N_O in a-InGaZnO<sub>4</sub> (cooling rate 3 K/ps), at an O site originally bonded to Ga at 1.84 Å, Ga at 1.86 Å, In at 2.20 Å; HSE06 hybrid DFT (remark: a learned potential made the glass; not checked against measurements, and a related check on crystals missed; the RPA puts such levels lower in energy; one site in one model; includes a lasting rearrangement of the glass); (+/-) transition level below the conduction band: 1.25 eV